formula  space group  case  theory  remark  result  measured
ordered WSe$_{0.25}$S$_{1.75}$  #8  -3.6% biaxial strain parallel to (100), zero out-of-plane strain  DFT (PBE)  -  hole mass (harmonic mean over directions) 0.781 m_e  -
intermetallic PdCo  #164  -  PW91  not the ground state  net moment 0.00 μB per atom  PdCo (Fm-3m): saturation moment per atom 1.16 μB (extrapolated to 0 K and infinite field, magnetic induction)
tungsten titanium silicide WTiSi$_4$  #67  -  DFT (PBEsol)  -  volume 13.6 Å³ per atom  -
In2TeS  Pmn21  -  HSE06@PBE  -  theoretical band gap 1.61 eV  -